Calculated properties

With DFT-r2SCAN, we obtain for Cs6PbF8 [R-3] a conduction-band effective mass of 1.40 mₑ.
With DFT-HSE06, we obtain for CaCuCrSe3 [P2_1/m] a calculated minimum direct band gap of 1.12 eV.
With DFT-r2SCAN, we obtain for CaMgIn [P-62m] a density of states at the Fermi energy of 0.25 per eV per atom.
With r2SCAN+U, we obtain for RbMnCr2O8 [P-1] a largest on-site spin moment (sphere-integrated) of 3.25 μ_B.
With DFT-r2SCAN, we obtain for EuCrO4 [I41/amd] a 2p orbital population per O atom (occupied states) of 4.7 and a centre of gravity of the occupied O 2p states with respect to the Fermi energy of -4.64 eV.
With DFT-r2SCAN, we obtain for Sr3Al2P4 [C2/c] an effective mass of holes at 7° to the ab-plane normal of 0.23 mₑ, a hole effective mass along [010] of 0.97 mₑ and a m* of holes at 7° from the a-axis of 1.6 mₑ.
Calculations on Rb2Zn2Si8O19 [C2] with DFT-r2SCAN yield an avg. Bader charge (Rb) of 0.89 e, an avg. Bader charge (Zn) of 1.36 e, an avg. Bader charge (Si) of 3.35 e and an avg. Bader charge (O) of -1.65 e.
With r2SCAN+U, we obtain for Fr2NaNiF6 [I4/mmm] a spacing between the uppermost valence band and the next one of like spin of 0.31 eV and a ΔE to VB top of opposite spin of 0.23 eV.